Computed values

Formula & Space group & System & Theory & Remark & Defect formation energy [eV] \\
\hline
Sr2CoNbO6 & Fm-3m & neutral Sr-on-Nb antisite, 40-atom cell, from the pure elements & PBEsol & doubtful & 7.39 \\
tetragonal CuIn$_5$S$_4$Se$_4$ & P$\bar{4}$2m & neutral selenium-on-indium antisite defect (next to 4 Se), pure-element reservoirs, 28-atom supercell & HSE06 & doubtful: it includes the strain energy of another functional's geometry & 3.44 \\
monoclinic Hf$_2$Ti$_4$In$_3$ & C2/m & neutral hafnium-on-indium antisite defect (next to 4 Hf, 2 In and 6 Ti), pure-element reservoirs, 27-atom supercell & r2SCAN & - & 0.95 \\
trigonal Si$_3$CGe$_2$ & P3m1 & neutral interstitial germanium, pure-element reservoirs, 24-atom supercell & PET-MAD-S 1.6 (machine-learned potential) & doubtful: the cells may differ in a second way, such as a distortion that only some of them made, so their differences needn't come from the stated change & 1.36 \\
tetragonal Au$_2$Zn$_2$In & P4/mbm & neutral indium-on-zinc antisite defect, pure-element reservoirs, 30-atom supercell & PBEsol & - & 0.36 \\
monoclinic Co$_2$AgCu & Cm & neutral copper-on-cobalt antisite defect (next to 9 Co and 3 Cu), pure-element reservoirs, 36-atom supercell & PBEsol & - & 0.25 \\
monoclinic Ba$_4$Bi$_2$O & P2$_1$/m & neutral interstitial lithium atom, pure-element reservoirs, 28-atom supercell & MACE-MPA-0 (machine-learned potential) & - & 0.11 \\
ZnTiO3 & P-1 & neutral Zn vacancy, 30-atom cell, from the pure elements & PBEsol & - & 5.60 \\
cubic Ir$_3$In$_7$ & Im$\bar{3}$m & neutral vacancy on the iridium sublattice, 40-atom simulation cell, Ir-rich chemical potentials & r²SCAN+rVV10 & doubtful & 0.66 \\
monoclinic Li$_3$H$_3$N$_2$ & Pm & neutral interstitial nitrogen, pure-element reservoirs, 32-atom supercell & r2SCAN & - & 1.99 \\
Cd2Zn2S3Te & Pm & neutral S vacancy (site 1 of 3), 32-atom cell, from the pure elements & r²SCAN+SOC & doubtful: it includes the strain energy of another functional's geometry & 3.48 \\
triclinic GeSi$_{12}$C$_3$ & P1 & neutral vacancy on the silicon sublattice (site 9 of 12), pure-element reservoirs, 32-atom supercell & r²SCAN+SOC & doubtful: it includes the strain energy of another functional's geometry & 0.97 \\
trigonal Hf$_8$Al$_2$C$_3$N$_3$ & P$\bar{3}$m1 & neutral nitrogen-on-carbon antisite defect (site 1 of 2), pure-element reservoirs, 48-atom supercell & MACE-MPA-0 (machine-learned potential) & - & -1.92 \\
orthorhombic Sn$_2$GeSi$_9$ & Pmm2 & neutral vacancy on the silicon sublattice (site 5 of 9), pure-element reservoirs, 48-atom supercell & r2SCAN & - & 3.25 \\
trigonal SrCaCu$_2$P$_2$ & P$\bar{3}$m1 & neutral vacancy on the calcium sublattice, pure-element reservoirs, 24-atom supercell & PBEsol & - & 3.66 \\
monoclinic Sc$_3$In$_2$AlN$_6$ & P2/m & neutral vacancy on the nitrogen sublattice (next to 2 In and 4 Sc), pure-element reservoirs, 24-atom supercell & LDA & doubtful: it includes the strain energy of another functional's geometry & 3.28 \\
rhombohedral Na$_2$YAgI$_6$ & R3 & neutral vacancy on the iodine sublattice (4-fold site), pure-element reservoirs, 30-atom supercell & HSE06 & doubtful: it includes the strain energy of another functional's geometry & 3.08 \\
monoclinic Mg$_2$Cd$_2$Se$_3$Te & Cm & neutral vacancy on the selenium sublattice (next to 3 Cd and 1 Mg), pure-element reservoirs, 32-atom supercell & LDA & doubtful: it includes the strain energy of another functional's geometry & 3.12 \\
monoclinic Mg$_2$Sc$_3$GaO$_8$ & Cm & neutral vacancy on the scandium sublattice (site 3 of 3), pure-element reservoirs, 28-atom supercell & SevenNet-l3i5 (machine-learned potential) & - & 12.48 \\
Mn2Fe5Ni3 & P2/m & neutral Ni vacancy (next to 8 Fe and 4 Ni), 40-atom cell, from the pure elements & r2SCAN & - & 1.96 \\
triclinic Cd$_4$HgS$_2$Se$_3$ & P1 & neutral vacancy on the selenium sublattice (site 2 of 3), pure-element reservoirs, 30-atom supercell & r2SCAN & - & 2.24 \\
MgTaRuIr & F-43m & neutral Ta-on-Ru antisite, 32-atom cell, from the pure elements & MACE-MPA-0 (machine-learned potential) & - & 2.34 \\
triclinic TlGeF$_2$Br & P$\bar{1}$ & neutral vacancy on the thallium sublattice, pure-element reservoirs, 30-atom supercell & BEEF-vdW & doubtful: it includes the strain energy of another functional's geometry & 2.42 \\
rhombohedral InSbGeTe$_4$ & R3m & neutral antimony-on-tellurium antisite defect (next to 3 Ge and 3 Sb), pure-element reservoirs, 28-atom supercell & vdW-DF3-opt2 & - & 0.67 \\